DFT results

crystal	space group	case	functional	remark	result
reaction Rh(PF3)* → Rh* + PF3* on Si-terminated MnP-type RhSi(011) (axes b < a < c)	-	-	rev-vdW-DF2	-	Rh-P distance in the transition state (breaking bond) 3.70 Å; magnitude of the transition state's imaginary frequency (rigid slab) 60 cm-1; net Bader charge on the adsorbate in the transition state -0.73 e; zero-point correction to the forward barrier -0.03 eV
a-GaZnO (Ga:Zn = 1:5)	-	Ga atom (bonded to 4 O; 3.80 Å from the defect) at an O vacancy (charge +2; the missing O was bonded to 4 Zn; nearest metals Zn at 2.4 Å, Zn at 2.5 Å, Zn at 2.5 Å, Zn at 2.7 Å and Zn at 3.6 Å)	r2SCAN	not checked against measurements; a learned potential made the glass; without the cell's charged background, about 0.2 eV higher per unit of positive charge; with the core hole its sign may differ	initial-state Ga 1s binding-energy shift (relative to its element's mean in the defect-free film) 0.19 eV; initial-state Ga 1s binding-energy shift (relative to the same atom without the defect) 0.06 eV
elementary step cyclo[C(CH2CH3)CH2CH2CH2CH2]* → cyclo[C(CH2CH3)CH2CH2CH2CH]* + H* on the Al/Ni-terminated NiAl(110) surface	-	-	harmonic transition-state theory on rev-vdW-DF2	this method missed its lab check on barriers	log10 of the forward rate constant in s⁻¹ (200 °C) 12.7; log10 of the forward rate constant in s⁻¹ (300 °C) 13.0; log10 of the forward rate constant in s⁻¹ (400 °C) 13.1; log10 of the backward rate constant in s⁻¹ (300 °C, per site at unit coverages) 7.5
CO on clean GaN(10-10)	-	1.01 intact molecules per nm²	r2SCAN+rVV10	not checked against measurements	adsorption energy (negative if bound) -0.72 eV
H atom adsorbed on Mo(321) at a H precoverage of 7.8 nm⁻²	-	supercell area of 1.67 nm²	rev-vdW-DF2	-	net Bader charge on the adsorbate -0.44 e; work function change on adsorption -0.01 eV; highest harmonic wavenumber of the adsorbate 1298 cm-1
intermediate in the gas-phase ligand-exchange reaction SiBr4 + AlH3 → SiHBr3 + AlH2Br	-	S = 0, new bonds formed and old bonds not yet broken	PBE0-D3(BJ)//ωB97X-D3(BJ)	not checked against measurements	enthalpy at 298 K relative to the separated reactants -12.6 kJ/mol
Ta2C	P-3m1	Ta migration by the vacancy mechanism, self-diffusion	r2SCAN	not checked against measurements; activation energies built on it missed their lab check	migration barrier (within the (001) plane) 3.12 eV; upper bound on the migration barrier (in all three dimensions) 6.02 eV
fluorinated (0001)-oriented alpha-phase Al2O3, fluorine areal density 15.3×10¹⁴ cm⁻²	-	ligand transfer F* + AlCl3 → Cl* + AlFCl2, which hands Cl to a top Al atom (originally bonded to 3 O and 3 F), 1.37 nm² supercell	rev-vdW-DF2//r2SCAN+rVV10	not checked against measurements; a surface atom is also pulled from its site; the product has a lower form	reaction energy (from the separated reactants to the separated products) 2.26 eV; desorption energy of the gaseous product 1.49 eV
dissociation of adsorbed SiHI into adsorbed SiI and H on Cu(111)	-	-	harmonic transition-state theory on rev-vdW-DF2	this method missed its lab check on barriers	log10 of the forward rate constant in s⁻¹ (200 °C) 9.0; log10 of the forward rate constant in s⁻¹ (300 °C) 9.6; log10 of the forward rate constant in s⁻¹ (400 °C) 10.1; log10 of the backward rate constant in s⁻¹ (300 °C, per site at unit coverages) 10.6
reaction Ru(O)H(g) + e⁻ → RuO(g) + H⁻(g)	-	-	B2GP-PLYP-D3(BJ)//ωB97X-D3(BJ)	not checked against measurements	thermochemical threshold energy at 0 K 2.17 eV
isolated neutral Br–Te atom pair	-	lowest state found, E(AB) − E(A) − E(B)	scalar-relativistic PBE0	not checked against measurements	interaction energy (2.2 Å apart) -1.843 eV; interaction energy (2.4 Å apart) -2.481 eV
TS1 for Si–O bond cleavage in Si(OSiH3)2(OCH3)-OSiH3 (SiO2 cluster model) by aqueous HF2⁻	-	3 further explicit waters, etchant at 1 mol/L, associative path; at this point: Si-F forms	B3LYP-D4/C-PCM	-	Si-O distance (bond to the leaving group) 1.629 Å; magnitude of the imaginary frequency 125 cm-1; Si-F distance (forming bond) 2.226 Å; angle between the forming bond and the bond to the leaving group 80 degrees
hydroxylated monoclinic ZrO2 (-111) surface with a bridging OH density of 4.5 nm⁻²	-	MoCl5 adsorbed on a full inhibitor layer of butylphosphonic acid (bound by BuPO3H2 + OH* → PC4H10O3* + H2O; 4.5 per nm²), less one molecule per cell,, surface cell area 1.33 nm², p = 10 Pa	transition-state theory on optB88-vdW//r2SCAN+rVV10	not checked against measurements; the reference layer relaxed to a lower form; with estimated vibrations	log10 of the equilibrium fractional coverage by the intact molecule, ignoring reactions (400 °C) -6.7
quartz (silicon dioxide)	P3221, #154	Al(i) diffusion, path: the lowest for long-range travel along one line, charge +3	r2SCAN	a rival form or path lies close; not checked against measurements	migration volume (positive if pressure raises the barrier) -3.9 Å³; slope of the migration barrier with tensile biaxial strain in the (001) plane -20 meV/%; slope of the migration barrier with tensile strain under uniaxial stress along [100] (minimum over orientations) -21 meV/%; slope of the migration barrier with tensile strain under uniaxial stress along [100] (maximum over orientations) 11 meV/%
As_S defect in a free-standing 1T-SnS2 monolayer	-	-	rev-vdW-DF2	one charge is never the lowest in HSE06 (negative U); such values missed their lab check	transition level above valence band (0/-1) 0.82 eV; transition level below conduction band (0/-1) 0.67 eV; transition level relative to the vacuum level (0/-1) -6.13 eV
gas-phase dissociative ionization e⁻ + MoCp(allyl)(CO) → MoCp(allyl) + CO⁺ + 2 e⁻	-	-	PBE0-D3(BJ)//ωB97X-D3(BJ)	not checked against measurements; a ground state's spin is unsure	thermochemical threshold energy at 0 K 16.02 eV
gaseous SeMe(SiH3)	-	name: methyl(silyl)selenium	ωB97M-V without VV10//ωB97X-D3(BJ)	not checked against measurements	mean static electronic polarizability 10.6 Å³
RuO4 adsorption on Ru/Si-terminated CsCl-type RuSi(110)	-	-	detailed balance with unit sticking on r2SCAN+rVV10//rev-vdW-DF2	the same calculation in rev-vdW-DF2 missed its lab check on binding energies	log10 of the desorption rate constant in s⁻¹ (200 °C) -39.9; log10 of the desorption rate constant in s⁻¹ (300 °C) -29.9; log10 of the desorption rate constant in s⁻¹ (400 °C) -22.9
otherwise H-covered Si(110)	-	reaction GeCl2(g) → GeCl2* (addition to dangling bonds; the Ge atom bridges the two sites) at two bonded surface atoms (bare Si and bare Si), 1.25 nm² cell	HSE06-D3(BJ)//r2SCAN+rVV10 with a CCSD(T) cluster correction	not checked against measurements	reaction energy (from the separated reactants to the product) -1.41 eV
amorphous TiO2 with 4.1 OH/nm²	-	reaction O-H* + Ru(dmpd)2 → O-Ru(dmpd)* + Hdmpd (Ru(dmpd)2 = bis(2,4-dimethylpentadienyl)ruthenium), surface cell area 1.46 nm², p = 10 Pa	transition-state theory on rev-vdW-DF2//r2SCAN+rVV10	this method missed its lab check on sticking probabilities; one patch of a glass that a learned potential made	Arrhenius activation energy of the reaction from the adsorbed state (250 °C) 0.66 eV; log10 of the rate constant of the reaction from the adsorbed state in s⁻¹ (250 °C) 5.5; log10 of the reverse rate constant in s⁻¹ (250 °C) 6.0; log10 of the forward rate per site in s⁻¹, ignoring the reverse reaction (250 °C) 1.3
amorphous In-Ga-Zn oxide (In:Ga:Zn = 1:3:6)	-	O vacancy (charge +1; the missing O was bonded to 1 Ga and 3 Zn; nearest metals Ga at 1.8 Å, Zn at 1.9 Å, Zn at 2.1 Å, Zn at 2.6 Å and Ga at 3.1 Å)	HSE06	not checked against measurements; a learned potential made the glass	energy relative to the mean of the two neighbouring charge states (positive if this form is never stable) 0.75 eV
dititanium nitride	P42/mnm, #136	Li impurity, element-rich limits at μi = μi(pure element) or where a vacancy formation energy reaches zero, other compounds neglected	PBEsol on r2SCAN geometries	not checked against measurements; this route is in doubt	equilibrium activation energy of diffusion as an interstitial, from its most stable site (Ti-rich) 1.34 eV; equilibrium activation energy of diffusion as an interstitial, from its most stable site (N-rich) 3.55 eV
monoclinic HfO2 (P21/c)	-	in-plane lattice fixed to the polar phase's (101) plane at 0% biaxial strain, most stable orientation of this phase	PBEsol	not checked against measurements; the monoclinic phase is strongly distorted	mean optical permittivity 4.92
the gas-phase dissociative electron attachment e⁻ + InCl2(NH2) → InCl2⁻ + NH2	-	-	ωB97M-V//ωB97X-D3(BJ)	not checked against measurements	thermochemical threshold energy at 0 K -0.36 eV